Computed values

GGA-PBEsol predicts that Ruddlesden-Popper Ba2HfO4 ((001) film at -2% biaxial strain, space group I4/mmm, the ideal Ruddlesden-Popper cell's axes a ≤ b) (remark: the same calculation in r2SCAN+rVV10 missed its lab check; r2SCAN+rVV10 missed a lab check of how strain shifts anatase's soft mode) has a soft-mode frequency along a of 110 cm-1, a soft-mode frequency along b of 110 cm-1, a soft-mode frequency along c of 137 cm-1, a soft-mode share of the ionic permittivity along a of 0.42, a soft-mode share of the ionic permittivity along b of 0.42 and a soft-mode share of the ionic permittivity along c of 0.36.
r2SCAN-D4//ωB97X-D3(BJ) gives the gas-phase dissociative electron attachment e⁻ + IrOCl4 → IrOCl3⁻ + Cl (remark: not checked against measurements; a ground state's spin is unsure) a thermochemical threshold energy at 0 K of -1.79 eV.
transition-state theory on r2SCAN+rVV10 gives the reaction Si-O + HF → Si-F + H-O of one molecule with one Si-O bond in amorphous Si2N2O (at one 1.63 Å bond picked for a low transition state, with the attacked Si bonded to 3 O and 1 N, and the leaving O to 2 Si at an angle of 120° to the bond) (remark: not checked against measurements; a learned potential made the glass; the attacked bond doesn't fully break; no tunnelling or back reaction) a log10 of the prefactor in s⁻¹ (including the zero-point term, 900 °C) of 12.6.
r2SCAN+rVV10 predicts that oxygen-deficient antipolar Pbca ZrO2 with cation fractions of 6.25% Al and 6.25% Ga compensated by vacancies at 3.12% of the oxygen positions (stress-free, one quasi-random Zr28Al2Ga2O62 cell) has an effective coordination number of O of 3.3 and a mean bond length of O of 2.111 Å.
r2SCAN meta-GGA predicts that a Ga atom (bonded to 4 O; to 5 O without the defect; 2.23 Å from the defect) at an O vacancy (charge +2; the missing O was bonded to 2 Ga and 2 Zn; nearest metals Ga at 2.2 Å, Ga at 2.4 Å, Zn at 2.5 Å, Zn at 2.7 Å and Ga at 3.0 Å) in amorphous oxide of Ga and Zn in the atomic ratio 5:1 (remark: such values missed their lab check; a learned potential made the glass; includes a lasting rearrangement of the glass) has a quadrupole coupling C_Q of ⁷¹Ga of 19.1 MHz and a field-gradient asymmetry η of 0.15.
binary-encounter-Bethe (BEB) theory on Hartree-Fock orbitals with an ωB97M-V threshold predicts that gaseous CoCl2(tmeda) (name: dichloro(tetramethylethylenediamine)cobalt) (remark: not checked against measurements; Hartree-Fock's electronic state may differ from DFT's) has a peak total electron-impact ionization cross section of 27.8 Å² and an electron energy at the peak of the ionization cross section of 80 eV.
GGA-PBEsol gives W_2 on clean α-Al2O3(0001) (lowest form found, unreacted with the surface) (remark: the same calculation in r2SCAN+rVV10 missed its lab check) a binding energy per atom against isolated adatoms (positive if bound) of 1.85 eV, an energy to detach one atom as an isolated adatom of 3.69 eV, an energy per atom relative to the bulk metal of 4.75 eV and a binding energy per atom against free atoms (positive if bound) of 4.39 eV.
GGA-PBEsol gives rutile-phase TiO2 containing 4 Al and 4 Ta in place of Ti atoms per 8 formula units (lowest arrangement found, stress-free, space group P-421m, the ideal rutile cell's axes a ≤ b, single domain at 0 K and fixed strain) (remark: the same calculation in r2SCAN+rVV10 missed its lab check; undoped rutile TiO2 comes out much too soft) a permittivity between fields of ±1 MV/cm (along b) of 32.7, a polarization induced by 1 MV/cm (along b) of 2.80 μC/cm² and an energy density stored at 1 MV/cm (along b) of 1.40 J/cm³.
r2SCAN+rVV10 gives epitaxial Co strained to the in-plane lattice of Zn(0001) a biaxial misfit strain (positive if stretched) (against its own hcp (0001)) of 5.3 %.
r2SCAN meta-GGA predicts that a Cl-on-Al substitution in hexagonal intermetallic Al5W (space group P6322, no. 182) (the 2b Al site) (remark: not checked against measurements) has a formation energy relative to that of Cl's most stable site (extreme Al-rich limit, where a native defect costs no energy) of 1.81 eV, a formation energy relative to that of Cl's most stable site (extreme W-rich limit, where a native defect costs no energy) of 0.62 eV and a formation energy relative to that of Cl's most stable site (chemical potentials midway between their two extremes) of 0.62 eV.
GGA-PBEsol gives wz-GaN with a cation-site La concentration of 8.33% (stress-free, one quasi-random Ga44La4N48 cell) (remark: the same calculation in r2SCAN+rVV10 missed its lab check) an optical permittivity perpendicular to c of 6.36 and an optical permittivity along c of 6.51.
DFT-LDA gives perovskite SrSnO3 ((001) film at +2% biaxial strain, space group Pnma, pseudocubic axes a ≤ b) (remark: not checked against measurements) a lattice constant a of 4.086 Å, a lattice constant b of 4.086 Å, a lattice constant c of 3.944 Å, a volume per formula unit of 65.85 Å³ and a mean bond angle at the anions that join octahedra of 155.7 degrees.
harmonic transition-state theory on r2SCAN+rVV10//rev-vdW-DF2 gives the reaction Ti(CH3CH(CH3)O)3(NH)* → Ti(CH3CH(CH3)OH)(CH3CH(CH3)O)2N* on N/Ti-terminated TiN(100) (remark: the same calculation in rev-vdW-DF2 missed its lab check on barriers; no saddle, and the path may rise further) a log10 of the forward rate constant in s⁻¹ (200 °C) of -6.0, a log10 of the forward rate constant in s⁻¹ (300 °C) of -2.9, a log10 of the forward rate constant in s⁻¹ (400 °C) of -0.7 and a log10 of the backward rate constant in s⁻¹ (300 °C) of 11.6.
RPBE gives diffusion of the Ni self-interstitial along the Σ5 (310)[001] symmetric tilt grain boundary in CsCl-type NiAl (remark: not checked against measurements) a segregation energy from the same defect in bulk NiAl (negative if bound) of -3.33 eV.
PBE0-D3(BJ)//ωB97X-D3(BJ) gives the reactant complex of the gas-phase silylation Cu(Me-amd) + Si2H6 → Cu(SiH3) + SiH3N(C(CH3)(NCH3))(CH3) (singlet; Me-amd: N,N'-dimethylacetamidinate) (remark: not checked against measurements) an enthalpy at 298 K relative to the separated reactants of -111.9 kJ/mol.
rev-vdW-DF2 gives SiHCl2 adsorbed on Rh(211) (remark: some starts fell apart, so it may be short-lived) a shortest bond from adsorbate Cl to surface Rh of 2.42 Å, a shortest bond from adsorbate Si to surface Rh of 2.39 Å, a Cl-Si bond length within the adsorbate of 2.28 Å and a Si-H bond length within the adsorbate of 1.49 Å.
r2SCAN meta-GGA gives a nickel interstitial defect paired with a sulfur substitutional (Ni(i)–S(Si)) in silicon (Si) (net spin 0 μB at charge +2 and 1 μB at charge +1) (remark: such barriers missed their lab check, and real ones can be far lower) a classical capture barrier from the configuration-coordinate curves (hole capture at charge +1) of 0.03 eV and a Marcus capture barrier (hole capture at charge +1) of 0.05 eV.
optB88-vdW//rev-vdW-DF2 gives the reaction CpH* → (Cp)* + H* on Sc/Si-terminated ScSi(010) (axes c < a < b) (remark: not checked against measurements) a reaction energy (each species adsorbed separately) of -1.03 eV.
BEEF-vdW on rescaled rev-vdW-DF2 geometries predicts that one Ge atom in Al(111) (substitutional site, top surface layer) (remark: the same calculation in rev-vdW-DF2 missed its lab check on pure metals) has a substitution energy (Ge taken from solid Ge, Al returned to solid Al) of 0.11 eV and a segregation energy (from the like site 4.7 Å deep, negative if this site is favored) of -0.40 eV.
ωB97M-V//ωB97X-D3(BJ) gives the gas-phase dissociative ionization e⁻ + GeH2(NMe2) → GeH(NMe2)⁺ + H + 2 e⁻ (remark: not checked against measurements) a thermochemical threshold energy at 0 K of 9.97 eV.
r2SCAN+rVV10 predicts that the reaction SiH3(NiPr2) → SiH2(NiPr2)* + H* (SiH3(NiPr2) = (diisopropylamino)silane) on clean molybdenum (110) surface (1.12 nm² cell) (remark: not checked against measurements) has a reaction energy (from the separated reactants to the adsorbed products) of -3.75 eV.
HISS predicts that a Ge dangling bond back-bonded to three Ge atoms near the GeO2/Ge(001) interface (1.5 Å into the Ge from interface 2, Fermi level at the VBM of Ge, against H2 molecules) (remark: one site in one model; not checked against measurements) has a formation energy from the H-passivated site (charge +1) of 1.35 eV, a formation energy from the H-passivated site (charge 0) of 0.92 eV and a formation energy from the H-passivated site (charge -1) of 1.20 eV.
r2SCAN meta-GGA gives an ordinary bond between two Si atoms near the boundary between SiO2 and Si0.5Ge0.5(001) epitaxially strained to Si (1.6 Å into the Si0.5Ge0.5 from interface 1, total charge 0, reaction: among the atoms of Si-Si + H2O, a step that breaks Si-Si and O-H and forms Si-O, Si-H and Si-O) (remark: one path at one site in one model; a more direct path may be much lower; not checked against measurements) a forward barrier of 2.43 eV and a reverse barrier of 2.16 eV.
r2SCAN+rVV10 predicts that a full inhibitor layer of benzoic acid (bound by PhCOOH → C7H5O2* + ½ H2) on clean copper (111) surface (1.48 nm² cell, 5.4 molecules per nm²) has a mean length of the O-Cu bonds to the surface of 2.06 Å, a mean Bader charge of a molecule's largest adsorbed fragment of -0.67 e and a change in the cell's dipole moment from the uninhibited surface (positive if its positive end points outward) of 1.47 e Å.
r2SCAN+rVV10 gives wurtzite GaN with Lu on 16.7% of the cation sites ((0001) film at 0% biaxial strain, one quasi-random Ga40Lu8N48 cell, single domain) (remark: not checked against measurements) a piezoelectric constant e33 of 1.26 C/m², a piezoelectric constant e31 of -0.52 C/m², a piezoelectric constant e15 of -0.30 C/m² and a piezoelectric constant e31,f of a clamped film of -1.01 C/m².
PBEsol on r2SCAN+rVV10 geometries predicts that La in place of Zr paired with a vacancy of O at the 180° domain wall on (010) in polar orthorhombic (Pca21) ZrO2 (with the tetragonal pattern reversed and the polar layers in register, which is locally Pbca, charge +1, defect at (0, 0, 0) and (0.25, -0.25, 0.25) of the non-polar parent's cell, 3-fold O site, one defect per 54 Å² of wall, wall moving with oxygen crossing the cation plane) (remark: not checked against measurements; the defect's form is only metastable; uncorrected for its images' field, which can attract the wall) has a barrier for the wall to step through the defect (easier direction) of 0.640 eV, a barrier for the wall to step through the defect (harder direction) of 0.794 eV, a highest overall climb for the wall to pass the defect (easier direction) of 0.797 eV and a highest overall climb for the wall to pass the defect (harder direction) of 0.863 eV.
transition-state theory on HSE06-D3(BJ)//r2SCAN+rVV10 gives the reaction HfCp2Cl2 → HfC10H10Cl* + Cl* (HfCp2Cl2 = dichlorobis(cyclopentadienyl)hafnium) on amorphous HfO2 with 6.7 OH/nm² (1.19 nm² cell, gas at 10 Pa) (remark: r2SCAN+rVV10 missed its lab check on sticking probabilities; one patch of a glass that a learned potential made; the product can fall back, so it assumes a further step that takes 1 s; the saddle covers only part of the step; with estimated vibrations) a log10 of the net rate per site in s⁻¹, ignoring competing reactions (150 °C) of -4.4, a log10 of the net rate per site in s⁻¹, ignoring competing reactions (250 °C) of -2.5, a log10 of the net rate per site in s⁻¹, ignoring competing reactions (350 °C) of -3.1 and a log10 of the net rate per site in s⁻¹, ignoring competing reactions (450 °C) of -4.6.
r2SCAN meta-GGA predicts that a hydroxyl's O at interstitial H (charge -1; with two electrons trapped on metals) in amorphous oxide of Ga and Zn in the atomic ratio 1:2 (remark: such values missed their lab check; a learned potential made the glass; some sites may ionize in a larger cell; some sites include a lasting rearrangement of the glass; most sites are probably less stable than at charge +1) has a size of the quadrupole coupling C_Q of ¹⁷O (mean over 8 sites) of 5.66 MHz, a size of the quadrupole coupling C_Q of ¹⁷O (lowest of 8 sites) of 2.96 MHz, a size of the quadrupole coupling C_Q of ¹⁷O (highest of 8 sites) of 6.61 MHz and a scatter (1σ) of the size of the quadrupole coupling C_Q of ¹⁷O (over 8 sites) of 1.18 MHz.
LC-ωPBE-D3(BJ)/SMD//B3LYP-D4 gives the H2O + SiH3(GeH3) reaction yielding GeH3(OH) + SiH4 in water (undissociated molecules at 1 mol/L in pure water, no explicit solvent) (remark: checked against only a few measurements) a Gibbs energy of reaction at 25 °C of -3.1 kJ/mol.
B2GP-PLYP-D3(BJ)//ωB97X-D3(BJ) gives the gas-phase dissociative ionization e⁻ + C2H5F → CH3CHF + H⁺ + 2 e⁻ (parent molecule: fluoroethane) (remark: this method's mean absolute error is over its lab check's limit) a thermochemical threshold energy at 0 K of 17.68 eV.
DFT-LDA gives wurtzite AlN with B on 4.17% of the cation sites and Gd on 4.17% of the cation sites (stress-free, one quasi-random Al44B2Gd2N48 cell) (remark: the same calculation in r2SCAN+rVV10 missed its lab check) an electromechanical coupling kt² of 7.8 %.
r2SCAN meta-GGA predicts that O_i in amorphous InGaZnO4 with a low mass density of 5.53 g/cm³ (at a site where it rests at charge 0 as a peroxide ion, with O bonded to Zn at 2.05 Å, Zn at 2.05 Å, Zn at 2.35 Å, and O bonded to Zn at 2.14 Å, In at 2.20 Å, In at 2.26 Å, Fermi level at the conduction band minimum, against ½O2) (remark: a learned potential made the glass; not checked against measurements, and a related check on crystals missed; one site in one model) has a formation energy (charge 0) of 0.86 eV and a formation energy (charge -2) of -0.79 eV.